## CoTaSe2 [P2_1/c]
HSE06 hybrid DFT results
calculated band gap: 0.20 eV

## Fe5NiSi2 [P-4m2]
HSE06 hybrid DFT results
calculated band gap: 0.00 eV

## C10H12MnN2O6 [C2/c]
HSE06 hybrid DFT results
calculated band gap: 5.00 eV

## CaMg30ZnO32 [P4/mmm]
HSE06 hybrid DFT results
calculated band gap: 6.02 eV

## MgTi4InC2 [P-6m2]
r2SCAN meta-GGA results
calculated band gap: 0.00 eV

## Ca2Rh3Al9 [C2/c]
r2SCAN meta-GGA results
calculated band gap: 0.00 eV

## C10H10N4O4S2 [P2_1/c]
r2SCAN+rVV10 results
calculated band gap: 2.54 eV

## C8H14ClNO [P2_1]
HSE06 hybrid DFT results
calculated band gap: 5.06 eV